Calculated properties

Compound, Symmetry, System, Method, Remark, Anharmonic fundamental wavenumber without mode coupling [cm-1], First-overtone band position including anharmonicity [cm-1], Anharmonically corrected fundamental band position after H-to-D exchange [cm-1], Anharmonic H/D frequency ratio, Relative frequency shift due to anharmonicity Δν_anh/ν_harm [%]
monoclinic Ga₂O₃, -, "N(O)-Hᵢ pair, charge 0, at a 3-fold site of O, Cs symmetry, local vibrational mode: the highest of 3, mainly a stretch of N-H", DFT-r2SCAN, the neighbours' giving way would lower it by roughly 1%, 2974, 5694, 2217, 1.341, -7.2
HfO2, Pca21, "interstitial H, charge +1, C1 symmetry, local vibrational mode: the highest of 3, mainly a stretch of O-H", DFT-r2SCAN, -, 3380, 6564, 2495, 1.354, -5.2